First-principles data

We ran r2SCAN on the recoil ejection of F from the surface of (110) surface of tungsten, initially bare, with 10.6 fluorine atoms added per square nanometer (primary knock-on atom F in the topmost position, 2 F–W bonds to the slab, directed along the normal toward vacuum, 0.85 nm² cell, 0 K) and found that its mean length of its F-W bonds to the surface (before the kick) is 2.10 Å, its Bader charge of the kicked F (before the kick) is -0.63 e and its mean Bader charge of the W bonded to it (before the kick) is 0.54 e.